Compound; Space group; Functional; Lowest optical phonon at the zone centre (negative if imaginary) [cm⁻¹]
ordered AlSe0.5S0.5; P-6m2; vdW-DF; 30.50
YScN2; P4/mmm; RPBE; -132.7